| compound | space group | method | result |
|---|---|---|---|
| Ni6InSb | P-6m2 | PET-OMat-S (machine-learned potential) | cell volume per atom 13 Å³ per atom |
| InAl2GaAsBi3 | Pm, monoclinic | PET-MAD-S 1.6 (machine-learned potential) | G_VRH 23.95 GPa; modulus of elasticity (Hill average) 61.14 GPa; VRH Poisson's ratio 0.277; polycrystalline longitudinal sound velocity 3.514 km s⁻¹; transverse acoustic velocity v_T in polycrystalline form 1.953 km s⁻¹; Debye temperature (elastic) 206.0 K |
| GaAlIn2P2Sb2 | Cm, monoclinic | GGA-PBEsol | E_form -0.2 eV atom⁻¹ |
| bismuth niobium oxide (BiNbO4) | P2/c, monoclinic | MACE-MPA-0 (machine-learned potential) | E_form -2.2 eV atom⁻¹ |
| BClBrI | P21/m, monoclinic | SCAN+rVV10 | E_form -0.7 eV atom⁻¹ |
| SnGe6C | R3m, rhombohedral | PET-OMAD-S (machine-learned potential) | E_form 0.2 eV atom⁻¹ |
| Cu4SiGeTe6 | Cm, monoclinic | optPBE-vdW | cell volume per atom 28 Å³ per atom |
| In7P2AsSb4 | R3m, rhombohedral | vdW-DF-C09 | calculated energy band gap 0.0 eV |